DFT results

hydroxylated α-quartz SiO2(0001) surface with a geminal silanol density of 9.7 OH/nm², etch step (*O)2Si(OH)2 + HCl(g) + H2O(g) → (*O)2SiCl(OH) + H2O(g) + H2O(g) (HCl replacing OH, with H2O as the proton's relay), lateral cell area of 1.44 nm² by rev-vdW-DF2//r2SCAN+rVV10 (remark: r2SCAN+rVV10 missed its lab check on barriers; a higher saddle may lie on the way; the saddle covers only a later part of the step) → activation energy Ea, referenced to the adsorbed state 1.21 eV, transition state energy with respect to the separated reactants 0.34 eV, Ea,overall (largest rise from any state to a later one, incl. desorption) 1.35 eV
cubic yttrium sesquioxide, nitrogen substitutional on oxygen complexed with a nitrogen substitutional on oxygen (N_{O}–N_{O}), charge +3, spin 1/2, about C1 symmetry, nucleus: O with 4 Y at 2.15 to 2.39 Å, 4.01 Å from the atom with the most spin by HSE06 → ¹⁷O principal hyperfine coupling constant (smallest in magnitude) 0.53 MHz, intermediate-magnitude principal value of the ¹⁷O hyperfine tensor 0.78 MHz, ¹⁷O A-tensor eigenvalue of largest magnitude -3.83 MHz, core spin-polarisation contribution to A_iso(¹⁷O) 1.13 MHz